Computed values

Crystal	Space group	Method	Remark	Highest zone-center phonon [cm-1]
BaCaCu2Zn2	P-3m1	PET-MAD-S 1.6 (machine-learned potential)	without LO-TO splitting	176